Calculated properties

At the r²SCAN ΔSCF on r²SCAN+rVV10 geometries level, a surface Zr atom (bonded to 6 O, and to Cl of the adsorbate; 1.5 Å below the adsorbate-free surface's top heavy atom; one of 2 alike) beside reacted PCl3 (split into ClP (on O) and 2 × Cl (on Zr)) on hydroxylated monoclinic ZrO2(-111), with 4.5 bridging OH per nm² (coverage 0.75 per nm²) (remark: its lab check passed, but had no case like this; its calibration, in a metal, may not carry over; other products may be lower; less sure for a transition metal in a compound) shows a core-level Zr 3d5/2 binding energy (from the vacuum level of the adsorbate-free surface, calibrated to one measured line) of 186.27 eV.